Computed values

compound; symmetry; system; theory; lowest optical phonon at the zone centre (negative if imaginary) [cm⁻¹]
ordered Hf₀.₅Zr₀.₅; P6̄m2; +2% biaxial strain in the (0001) plane; PBE; 83.11